Calculated properties

When a Zn atom (bonded to 4 O; 3.87 Å from the defect) at an O vacancy holding two H (charge 0; as two H on metals; the missing O was bonded to 4 Zn; nearest metals Zn at 1.9 Å, Zn at 2.0 Å, Zn at 2.1 Å, Zn at 2.1 Å and Zn at 3.7 Å) in non-crystalline In–Ga–Zn oxide with [In]:[Ga]:[Zn] = 1:1:4 is calculated with LAK on r²SCAN geometries (remark: such values missed their lab check; a learned potential made the glass; includes a lasting rearrangement of the glass), the electric quadrupole interaction constant C_Q(⁶⁷Zn) is 34.6 MHz. We ran HSE06 on r²SCAN geometries on a Zn atom (bonded to 4 O; to 5 O without the defect; 2.37 Å from the defect) at an O vacancy holding two H (charge +2; as one H on metal and a hydroxyl; the missing O was bonded to 1 In, 1 Ga and 2 Zn; nearest metals Ga at 1.8 Å, Zn at 2.1 Å, In at 2.5 Å, Zn at 2.9 Å and Zn at 3.5 Å) in amorphous In-Ga-Zn oxide (In:Ga:Zn = 4:2:3) (remark: such values missed their lab check; a learned potential made the glass) and found that its electric quadrupole interaction constant C_Q(⁶⁷Zn) is -14.8 MHz. When a Zn atom (bonded to 4 O; 3.52 Å from the defect) at interstitial H (charge +1; as a hydroxyl; nearest metals In at 2.6 Å, Ga at 2.6 Å, In at 3.0 Å, Ga at 3.0 Å and Zn at 3.5 Å) in amorphous InGaZnO4 of low density (5.53 g/cm³) is calculated with LAK on r²SCAN geometries (remark: such values missed their lab check; a learned potential made the glass; includes a lasting rearrangement of the glass), the electric quadrupole interaction constant C_Q(⁶⁷Zn) is -21.1 MHz. When a Zn atom (bonded to 3 O; to 5 O without the defect; 1.92 Å from the defect) at an O vacancy (charge 0; the missing O was bonded to 1 In and 3 Zn; nearest metals In at 1.7 Å, Zn at 1.8 Å, Zn at 1.9 Å, Zn at 2.3 Å and Zn at 3.4 Å) in a-InZnO (In:Zn = 1:3) is calculated with HSE06 on r²SCAN geometries (remark: such values missed their lab check; a learned potential made the glass), the electric quadrupole interaction constant C_Q(⁶⁷Zn) is 12.1 MHz. When a Zn atom (bonded to 2 O and 1 H; to 4 O without the defect; 1.64 Å from the defect) at interstitial H (charge -1; as H on metal; nearest metals Zn at 1.6 Å, Zn at 1.6 Å, Zn at 2.6 Å, Zn at 2.8 Å and Zn at 3.5 Å) in a-GaZnO (Ga:Zn = 1:2) is calculated with DFT-r2SCAN (remark: such values missed their lab check; a learned potential made the glass; usually not the lowest form at this charge; includes a lasting rearrangement of the glass), the electric quadrupole interaction constant C_Q(⁶⁷Zn) is 56.7 MHz and the asymmetry η$_{Q}$ of the quadrupole coupling tensor is 0.34. When a Zn atom (bonded to 5 O at 1.94 to 2.44 Å) in amorphous In-Ga-Zn oxide (In:Ga:Zn = 1:1:2) (defect-free, quenched sample 5) is calculated with r²SCAN with semicore states (remark: such values missed their lab check; a learned potential made the glass), the electric quadrupole interaction constant C_Q(⁶⁷Zn) is 23.0 MHz. When a Zn atom (bonded to 5 O; 3.33 Å from the defect) at an O vacancy holding one H (charge -1; as H on metal; the missing O was bonded to 1 In, 1 Ga and 2 Zn; nearest metals In at 1.9 Å, Ga at 1.9 Å, Zn at 2.4 Å, Zn at 2.4 Å and Zn at 3.4 Å) in non-crystalline In–Ga–Zn oxide with [In]:[Ga]:[Zn] = 2:1:3 is calculated with HSE06 on r²SCAN geometries (remark: such values missed their lab check; a learned potential made the glass; it may ionize in a larger cell; metals trap two of the electrons, and in HSE06 such forms are almost never as stable as charge +1), the electric quadrupole interaction constant C_Q(⁶⁷Zn) is 35.8 MHz. When a Zn atom (bonded to 4 O; 2.57 Å from the defect) at an O vacancy (charge 0; the missing O was bonded to 1 In, 1 Ga and 2 Zn; nearest metals Zn at 1.5 Å, Ga at 1.7 Å, In at 1.9 Å, Zn at 2.6 Å and Zn at 3.6 Å) in non-crystalline In–Ga–Zn oxide with [In]:[Ga]:[Zn] = 2:1:2 is calculated with LAK on r²SCAN geometries (remark: such values missed their lab check; a learned potential made the glass), the electric quadrupole interaction constant C_Q(⁶⁷Zn) is 34.2 MHz. We ran HSE06 on r²SCAN geometries on a Zn atom (bonded to 5 O; to 4 O without the defect; 3.55 Å from the defect) at an O vacancy holding one H (charge -1; as H on metal; the missing O was bonded to 2 In and 2 Zn; nearest metals Zn at 1.5 Å, In at 2.1 Å, In at 2.2 Å, Zn at 2.4 Å and In at 3.4 Å) in non-crystalline In–Ga–Zn oxide with [In]:[Ga]:[Zn] = 2:1:1 (remark: such values missed their lab check; a learned potential made the glass; it may ionize in a larger cell; metals trap two of the electrons, and in HSE06 such forms are almost never as stable as charge +1) and found that its electric quadrupole interaction constant C_Q(⁶⁷Zn) is 15.7 MHz. We ran LAK on r²SCAN geometries on a Zn atom (bonded to 4 O; 3.69 Å from the defect) at an O vacancy holding one H (charge +1; as H on metal; the missing O was bonded to 2 In and 2 Zn; nearest metals Zn at 2.2 Å, In at 2.2 Å, Zn at 2.6 Å, Zn at 2.6 Å and In at 2.7 Å) in non-crystalline In–Ga–Zn oxide with [In]:[Ga]:[Zn] = 5:1:6 (remark: such values missed their lab check; a learned potential made the glass) and found that its electric quadrupole interaction constant C_Q(⁶⁷Zn) is 15.3 MHz. We ran HSE06 on r²SCAN geometries on a Zn atom (bonded to 4 O; 3.45 Å from the defect) at an O vacancy holding two H (charge +2; as one H on metal and a hydroxyl; the missing O was bonded to 2 In and 2 Zn; nearest metals Zn at 1.9 Å, In at 2.0 Å, In at 2.3 Å, Zn at 3.0 Å and Zn at 3.5 Å) in a-InZnO (In:Zn = 1:2) (remark: such values missed their lab check; a learned potential made the glass) and found that its electric quadrupole interaction constant C_Q(⁶⁷Zn) is -28.1 MHz. We ran HSE06 on r²SCAN geometries on a Zn atom (neighbours O at 1.92, 1.98, 2.01 and 2.03 Å; nearest metal Ga at 3.00 Å; 2.03 Å from the defect) at an O vacancy (charge +2; the missing O was bonded to 2 In and 1 Zn; nearest metals Zn at 2.0 Å, In at 2.3 Å, In at 2.6 Å, Ga at 3.2 Å and Zn at 3.3 Å) in non-crystalline In–Ga–Zn oxide with [In]:[Ga]:[Zn] = 3:1:2 (remark: such values missed their lab check; a learned potential made the glass; the sign means little, as η is near 1) and found that its electric quadrupole interaction constant C_Q(⁶⁷Zn) is -19.4 MHz and its asymmetry η$_{Q}$ of the quadrupole coupling tensor is 0.92. When a Zn atom (bonded to 4 O; 2.69 Å from the defect) at an O vacancy holding two H (charge +2; as one H on metal and a hydroxyl; the missing O was bonded to 1 In, 1 Ga and 2 Zn; nearest metals Ga at 1.9 Å, Zn at 2.0 Å, Zn at 2.2 Å, In at 3.1 Å and Ga at 3.5 Å) in non-crystalline In–Ga–Zn oxide with [In]:[Ga]:[Zn] = 1:3:6 is calculated with DFT-r2SCAN (remark: such values missed their lab check; a learned potential made the glass; the sign means little, as η is near 1), the electric quadrupole interaction constant C_Q(⁶⁷Zn) is -11.7 MHz and the asymmetry η$_{Q}$ of the quadrupole coupling tensor is 0.98. We ran DFT-r2SCAN on a Zn atom (bonded to 4 O; 2.77 Å from the defect) at an O vacancy holding one H (charge -1; as H on metal; the missing O was bonded to 1 Ga and 3 Zn; nearest metals Ga at 1.6 Å, Zn at 1.6 Å, Ga at 2.0 Å, Ga at 3.2 Å and Ga at 3.3 Å) in non-crystalline In–Ga–Zn oxide with [In]:[Ga]:[Zn] = 1:3:2 (remark: such values missed their lab check; a learned potential made the glass; it may ionize in a larger cell; metals trap two of the electrons, and in HSE06 such forms are almost never as stable as charge +1) and found that its electric quadrupole interaction constant C_Q(⁶⁷Zn) is -21.7 MHz and its asymmetry η$_{Q}$ of the quadrupole coupling tensor is 0.23. When a Zn atom (bonded to 4 O at 1.91 to 2.14 Å) in non-crystalline In–Ga–Zn oxide with [In]:[Ga]:[Zn] = 1:2:1 (defect-free, melt-quenched sample 4) is calculated with DFT-r2SCAN (remark: such values missed their lab check; a learned potential made the glass; the sign means little, as η is near 1), the electric quadrupole interaction constant C_Q(⁶⁷Zn) is -23.1 MHz and the asymmetry η$_{Q}$ of the quadrupole coupling tensor is 0.92. We ran HSE06 on r²SCAN geometries on a Zn atom (bonded to 4 O; 3.48 Å from the defect) at interstitial H (charge +1; as a hydroxyl; nearest metals Zn at 2.4 Å, Zn at 2.4 Å, Zn at 2.6 Å, Zn at 2.8 Å and Zn at 2.8 Å) in amorphous Ga-Zn oxide (Ga:Zn = 1:5) (remark: such values missed their lab check; a learned potential made the glass; includes a lasting rearrangement of the glass) and found that its electric quadrupole interaction constant C_Q(⁶⁷Zn) is 23.9 MHz.